HfAg3NaTe4 (space group P-43m), +0.8% uniaxial strain along [001] by GGA-PBEsol → me* 0.58 m0
B8 BeSe, at 4 GPa by r²SCAN → me* 0.39 m0
Ca2As2O7 (space group P-1) by r²SCAN → me* 0.51 m0
Ca2GeF8 (space group C2/m), on the lattice of Sr2GeF8 by r²SCAN → me* 0.71 m0
K4OBr2 (space group I4/mmm), +3% uniaxial strain along [110], other dimensions held by r²SCAN → me* 0.42 m0
Bi2PbO6 (space group P-31m) by rMS-RPBEl → me* 0.37 m0
MgCaRb2Sb2 (space group P-4m2), on the lattice of Rb2CaMgBi2 by GGA-PBEsol → me* 0.15 m0
Al2YLaO6 (space group R32) by GGA-PBEsol → me* 1.32 m0
C22H8NiO6S12 (space group P2_1/c), at 1.5 GPa by r2SCAN+D3(BJ) (remark: doubtful: the result may have an error that comes from the set-up or the analysis) → me* 2.25 m0
Ge2PN3 (space group P2_1) by r²SCAN → me* 0.57 m0
Mg6S5Se (space group C222) by r²SCAN → me* 0.28 m0
Mg4CdS2Se3 (space group Imm2) by GGA-PBEsol → me* 0.20 m0
InCdCsP2 (space group C2/m) by GGA-PBEsol → me* 0.16 m0
CdZnCaSeO6 (space group R3) by r²SCAN → me* 0.32 m0
beta-Mg2SiO4, +3.6% biaxial strain in the (001) plane by r²SCAN → me* 0.39 m0
AuNaO2 (space group Cmcm), +2% uniaxial strain along [010] by GGA-PBEsol → me* 0.72 m0
GaAgSe2O8 (space group C2/m), +3.6% uniaxial strain along [001], other dimensions held by GGA-PBEsol → me* 0.41 m0
CFN (space group Pmmn), at 1.5 GPa by PBEsol+D3(BJ) → me* 0.69 m0
Rb2CaSe2O8 (space group R-3m), -2.25% biaxial strain in the (0001) plane, other dimensions held by vdW-DF-C09 → me* 0.48 m0
ordered AlSe0.5S0.5, 2D sheet, on the lattice of Ga2SeS by GGA-PBEsol → me* 0.52 m0
Ba3Te2O9 (space group R-3m) by r²SCAN → me* 0.30 m0
W2ZnLa2Sr2O12 (space group R-3) by GGA-PBEsol (remark: doubtful) → me* 2.05 m0
AlCrF6 (space group R-3) by LDA+U → me* 3.40 m0
CoNaCs2C6N6 (space group Fm-3m), +2.4% biaxial strain in the (001) plane by r²SCAN (remark: doubtful) → me* 6.89 m0